rev-vdW-DF2 predicts that Ti(NH3)CpCl2 adsorbed on N/Ti-terminated TiN(100) (remark: some starts fell apart, so it may be short-lived) has a shortest bond from adsorbate Ti to surface N of 2.15 Å, a shortest bond from adsorbate Ti to surface Ti of 2.99 Å, a shortest bond from adsorbate Cl to surface Ti of 2.49 Å, a longest Ti-C bond length within the adsorbate of 2.44 Å, a longest C-C bond length within the adsorbate of 1.42 Å and a Ti-Cl bond length within the adsorbate of 2.52 Å. r2SCAN predicts that an O atom (bonded to 3 In and 1 Zn; 3.44 Å from the defect) at interstitial H (charge -1; as a hydroxyl; nearest metals Zn at 2.6 Å, In at 2.7 Å, In at 2.8 Å, Zn at 2.9 Å and In at 3.1 Å) in In-Zn-O in the amorphous phase (In:Zn at. ratio 2:1) (remark: not checked against measurements; a learned potential made the glass; it may ionize in a larger cell; metals trap two of the electrons, and in HSE06 such forms are almost never as stable as charge +1; without the cell's charged background, about 0.2 eV higher per unit of positive charge; with the core hole its sign may differ) has an initial-state O 1s binding-energy shift (relative to its element's mean in the defect-free film) of 0.25 eV and an initial-state O 1s binding-energy shift (relative to the same atom without the defect) of -0.47 eV. HSE06 gives interstitial Al in cristobalite-like GeSe2 (I-42d) (remark: this charge state isn't settled) a distance from the Al atom to its nearest neighbour, Se (charge -3) of 2.30 Å. PBEsol gives interstitial boron (Bᵢ) diffusion in hexagonal GaN (path: the lowest for long-range travel within one plane, charge +1) (remark: a rival form or path lies close; not checked against measurements) a lowest principal value of the saddle's elastic dipole less the ground state's orientation average (positive if it expands the crystal) of -16.4 eV, a middle principal value of the saddle's elastic dipole less the ground state's orientation average (positive if it expands the crystal) of -5.3 eV and a highest principal value of the saddle's elastic dipole less the ground state's orientation average (positive if it expands the crystal) of 6.1 eV. r2SCAN predicts that vacancy-assisted diffusion of substitutional titanium on hafnium sites in ferroelectric orthorhombic HfO₂ (path: the lowest for long-range travel along one line, charge -4) (remark: a rival form or path lies close; not checked against measurements) has a migration barrier at a hydrostatic volume change of -1.5% of 2.347 eV, a migration barrier at a hydrostatic volume change of +1.5% of 2.507 eV, a migration barrier at -2% biaxial strain in the (001) plane of 2.151 eV, a migration barrier at -1% strain under uniaxial stress along [100] of 2.429 eV and a migration barrier at +1% strain under uniaxial stress along [100] of 2.457 eV. B2GP-PLYP-D3(BJ)//ωB97X-D3(BJ) gives the gas-phase dissociation InH(NEtMe) → InH + NEtMe (remark: not checked against measurements) a bond dissociation energy at 0 K of 1.12 eV. B3LYP-D4/C-PCM with no outer waters gives the uncharged aqueous species [ZrCl₂(OH)₂(H₂O)₂] (distorted octahedral coordination, spin singlet) a shortest bond length from Zr to Cl of 2.476 Å, a longest bond length from Zr to Cl of 2.535 Å, a shortest bond length from Zr to hydroxide of 1.945 Å, a longest bond length from Zr to hydroxide of 1.976 Å, a shortest bond length from Zr to water of 2.304 Å and a longest bond length from Zr to water of 2.324 Å. HSE06 gives Cd_Ge in diamond-cubic Ge (remark: a further charge may be stable; a charge may not be stable; this method missed its lab check) a lowest stable charge of -2 e. RPBE//r2SCAN+rVV10 predicts that the removal of one surface atom as SiO(g) on Si₀.₅Ge₀.₅(100)-(2×1) precovered with 1 ML Cl (one per dimer atom), after adsorptive uptake of 3.3 O/nm² (1.23 nm² slab cell) (remark: not checked against measurements; a rebuilt layer, which a real surface needn't reach; an upper bound; one random arrangement of the alloy) has a removal energy (at the easiest site found, with any ligands taken from the surface) of 3.14 eV. r2SCAN+rVV10//rev-vdW-DF2 gives AlCl/Ni(111) (slab cell with a surface area of 0.85 nm²) (remark: not checked against measurements) a mean adsorption energy per adsorbate (negative if bound) (1.2 per nm²) of -3.30 eV, a mean adsorption energy per adsorbate (negative if bound) (3.5 per nm²) of -3.43 eV, a mean adsorption energy per adsorbate (negative if bound) (4.7 per nm²) of -3.45 eV, a mean adsorption energy per adsorbate (negative if bound) (5.9 per nm²) of -3.47 eV, a mean adsorption energy per adsorbate (negative if bound) (7.1 per nm²) of -3.51 eV and a mean adsorption energy per adsorbate (negative if bound) (8.3 per nm²) of -3.49 eV. r2SCAN predicts that O-deficient site (V_O) with added H close to the a-HfO₂/a-SiO₂ interface (d_int = 0.3 Å (in a-HfO₂, from interface #1)) (remark: one site in one model; its depth differs with its charge; not checked against measurements) has a binding energy (positive if bound) relative to a free H atom (Fermi level at the CBM of amorphous HfO2) of 3.83 eV. LAK on r2SCAN geometries predicts that a Zn atom (bonded to 4 O; 3.82 Å from the defect) at interstitial H (charge -1; as H on metal; nearest metals Zn at 1.7 Å, In at 1.9 Å, Zn at 2.6 Å, Zn at 2.8 Å and Zn at 3.2 Å) in In-Zn-O in the amorphous phase (In:Zn at. ratio 1:3) (remark: such values missed their lab check; a learned potential made the glass; usually not the lowest form at this charge) has a quadrupole coupling C_Q of ⁶⁷Zn of 33.4 MHz.